Formula  Space group  Case  Functional  Remark  Result
Bi2Sn2O7  #92  (102) slab  DFT (r2SCAN)  may be polar  surface energy 1.1 J/m²
Cr8Se13  #12  -  DFT (r2SCAN)  -  magnetic moment 1.1 μB per atom